DFT results

PET-OMat-S (machine-learned potential) run on LaNbO4 in P2/c, no. 13, neutral vacancy on the La sublattice, 24-atom cell, from the pure elements finished: formation energy E_f = 13.58 eV
PBEsol run on FeAl in Pm-3m, no. 221, Mn atom occupying an Al lattice site, 1 in 16 finished: mean density of states in a window of roughly ±0.4 eV centred on EF = 1.175 states/eV per atom, electron spin polarization in an energy window around EF = -44.82 %, total spin moment ms of the cell = 12.12 μ_B, maximum spin magnetic moment on a single atom = 1.907 μ_B
r2SCAN run on CoNi(001) surface in C2/m, no. 12, 7.5 Å film finished: magnetic moment = 1.29 μB/atom
optB88-vdW run on Tl2Hg3Se4 in C2/c, neutral Tl vacancy, 36-atom cell, from the pure elements (remark: doubtful: it includes the strain energy of another functional's geometry) finished: formation energy E_f = 1.85 eV
SevenNet-l3i5 (machine-learned potential) run on Li2ZnSi in F-43m, no. 216 (remark: without LO-TO splitting) finished: highest optical phonon frequency at Γ = 368 cm^-1
HSE12 run on Nb4ZnC2P in P-6m2 finished: mean density of states in a window of roughly ±0.4 eV centred on EF = 0.224 states/eV per atom
PBEsol run on Ti3MoRuCo in P4mm finished: mean density of states in a window of roughly ±0.4 eV centred on EF = 0.789 states/eV per atom
r2SCAN+D3(BJ) run on 12H polytype of CdI2 in P-3m1, no. 164, free-standing 2D crystal, 3 layers finished: energy of cleavage = 0.19 J/m2